Simulation summary

HSE06+D3(BJ) run on copper selenide (CuSe) in Pmmn finished: N(E) within ~0.2 eV of EF = 0.360 states/eV per atom